Calculated properties

crystal, symmetry, functional, remark, average distance an electron travels between collisions at 300 K [nm]
ordered Ti0.5Zr0.5Zn, Fm-3m, DFT (PBEsol), doubtful, 16.98